Relaxed structures from a DFT study of the aqueous cleavage of the Si-O bond of Si(OH)3-OH by acid hydrolysis with H3O⁺; 2 further explicit waters

They can include metastable forms and fragments. Learned potentials proposed many of the starting structures.

The reactants' complex (11 H, 7 O and 1 Si atoms, charge +1, singlet), relaxed in B3LYP-D4 in a continuum of water:
19
pbc="F F F"
O -1.83 0.397 -0.668
Si -1.149 -1.094 -0.554
O -2.281 -2.174 -0.999
O 0.182 -1.289 -1.457
O -0.674 -1.221 1.023
O -0.388 2.448 0.617
O 1.171 0.682 1.52
O 2.504 -0.004 -0.609
H -2.256 0.667 -1.496
H -2.032 -3.099 -1.153
H 1.026 -0.842 -1.209
H 2.81 0.723 -1.178
H -1.35 -1.257 1.719
H -0.914 2.911 1.289
H -1.019 1.857 0.145
H 1.807 0.482 0.753
H 0.575 1.488 1.21
H 0.541 -0.095 1.531
H 3.277 -0.579 -0.483

The products' complex (11 H, 7 O and 1 Si atoms, charge +1, singlet), relaxed in B3LYP-D4 in a continuum of water:
19
pbc="F F F"
O 0.337 0.249 -1.944
Si 0.07 -1.194 -1.205
O 0.093 -2.335 -2.363
O -1.39 -1.02 -0.453
O -0.431 2.514 -0.462
O -1.194 0.962 1.373
O 1.147 -1.556 -0.048
O 1 -0.081 2.313
H 1.113 0.357 -2.516
H 0.095 -3.274 -2.123
H -2.19 -0.918 -0.994
H -0.081 1.837 -1.086
H -0.362 0.639 1.858
H -1.459 0.19 0.795
H 1.737 0.529 2.481
H 1.153 -1.053 0.8
H 0.326 3.078 -0.234
H 0.915 -0.614 3.121
H -0.879 1.691 0.686

The reactants' complex (11 H, 7 O and 1 Si atoms, charge +1, singlet), relaxed in B3LYP-D4 in a continuum of water:
19
pbc="F F F"
O 1.821 -0.432 -0.833
Si 0.687 0.353 0.031
O 0.302 -0.366 1.418
O 1.125 1.916 0.092
O -0.782 0.42 -0.777
O 2.151 -1.64 2.816
O -2.831 -0.817 -0.167
O -1.266 1.827 -2.766
H 1.805 -1.4 -0.886
H 0.989 -0.85 1.96
H 2.049 2.158 0.257
H -1.13 2.772 -2.582
H -0.963 1.03 -1.626
H 2.102 -1.467 3.77
H 2.08 -2.604 2.736
H -1.653 -0.134 -0.49
H -2.696 -1.779 -0.182
H -3.117 -0.611 0.739
H -0.674 1.623 -3.51

The products' complex (11 H, 7 O and 1 Si atoms, charge +1, singlet), relaxed in B3LYP-D4 in a continuum of water:
19
pbc="F F F"
O -0.1 -2.955 -1.492
Si -0.036 -1.474 -0.823
O -1.357 -0.599 -1.143
O 1.272 -0.719 -1.471
O 0.221 1.005 1.736
O -1.985 1.566 0.483
O 0.093 -1.523 0.828
O 2.023 1.573 0.052
H -0.768 -3.593 -1.199
H -1.614 0.173 -0.587
H 2.082 -1.226 -1.639
H 0.977 1.334 1.092
H -2.81 1.486 0.99
H -2.036 2.427 0.036
H -0.654 1.341 1.344
H 0.188 0.014 1.594
H 0.762 -2.099 1.233
H 1.882 2.407 -0.425
H 1.857 0.861 -0.606

An intermediate (11 H, 7 O and 1 Si atoms, charge +1, singlet), relaxed in B3LYP-D4 in a continuum of water:
19
pbc="F F F"
O 1.708 0.892 0.57
Si 0.407 -0.072 0.27
O -0.778 0.433 -0.76
O 0.279 -1.563 0.963
O -0.441 0.801 1.705
O 1.619 0.455 -3.28
O 1.281 -0.905 -1.144
O -2.757 0.025 2.466
H 2.528 0.69 0.096
H -1.426 1.066 -0.417
H -0.155 -1.621 1.826
H 0.098 1.001 2.49
H -1.372 0.497 2.015
H 2.279 0.071 -3.879
H 0.809 0.533 -3.812
H 1.403 -0.389 -2.025
H 1.001 -1.812 -1.357
H -3.45 0.679 2.276
H -3.034 -0.779 1.996
